Simulation summary

Within DFT-PBE, orthorhombic B$_{2}$CoFe$_{3}$ [#42] is found to have an atomic volume of 8.9 Å³/atom.

monoclinic Al$_{2}$As$_{3}$GaInSb [#8] (ordering with Cm symmetry, 54% of pairs unlike) was studied in DFT (r2SCAN), where its atomic volume equals 25.7 Å³/atom.